amorphous HfSiO (atomic ratio Hf:Si:O = 16.7:16.7:66.7), point defect Sn_Si, mean over sites, Fermi level at the valence band's top, against grey Sn and Si; DFT-r2SCAN (remark: the same calculation in HSE06 failed its lab check; a learned potential made the glass); formation energy (charge +1): 4.89 eV; formation energy (charge 0): 4.79 eV; formation energy (charge -1): 8.00 eV; formation energy (charge -2): 10.54 eV
amorphous SiNO (atomic ratio Si:N:O = 40:40:20), point defect Si_N, mean over sites, Fermi level at the valence band's top, against Si and N2 molecules; DFT-r2SCAN (remark: the same calculation in HSE06 failed its lab check in oxides; a learned potential made the glass; a lower structure may be missing); formation energy (charge +2): 4.99 eV; formation energy (charge +1): 4.81 eV; formation energy (charge 0): 5.99 eV; formation energy (charge -1): 7.36 eV
amorphous SnO (atomic ratio Sn:O = 33.3:66.7), point defect N_O, mean over sites, Fermi level at the valence band's top, against N2 molecules and O2 molecules; DFT-HSE06 (remark: this method failed its lab check; a learned potential made the glass); formation energy (charge +1): 2.57 eV; formation energy (charge 0): 4.68 eV; formation energy (charge -1): 6.57 eV
amorphous SiO (atomic ratio Si:O = 33.3:66.7), point defect P_Si, mean over sites, Fermi level at the valence band's top, against black P and Si; DFT-r2SCAN (remark: the same calculation in HSE06 failed its lab check; a learned potential made the glass); formation energy (charge +1): -0.01 eV; formation energy (charge 0): 4.83 eV; formation energy (charge -1): 9.06 eV
amorphous AlN (atomic ratio Al:N = 50:50), point defect Li_i, mean over sites, Fermi level at the valence band's top, against bcc Li; DFT-r2SCAN (remark: the same calculation in HSE06 failed its lab check in oxides; a learned potential made the glass); formation energy (charge +1): -1.52 eV; formation energy (charge 0): 0.82 eV
amorphous InGaZnO4, Ce on In's site, mean over sites, Fermi level at the valence band's top, against fcc Ce and tetragonal In; DFT-r2SCAN (remark: the same calculation in HSE06 failed its lab check; a learned potential made the glass); formation energy (charge +1): -6.15 eV
amorphous LaAlO3, N on O's site, mean over sites, Fermi level at the valence band's top, against N2 molecules and O2 molecules; DFT-HSE06 (remark: this method failed its lab check; a learned potential made the glass); formation energy (charge +1): 3.54 eV; formation energy (charge 0): 5.47 eV; formation energy (charge -1): 7.45 eV
amorphous ZnSnO (atomic ratio Zn:Sn:O = 20:20:60), point defect Zr_Sn, mean over sites, Fermi level at the valence band's top, against ω-Zr and grey Sn; DFT-r2SCAN (remark: the same calculation in HSE06 failed its lab check; a learned potential made the glass); formation energy (charge +1): -5.21 eV; formation energy (charge 0): -5.37 eV